* alpha-gallium nitride, F_N–V_Ga center, Cs geometry, charge q = -1: HSE06 at r2SCAN's lattice average F–Ga bond length (3 bonds of the defect F, 72-site supercell, single k-point) 2.089 Å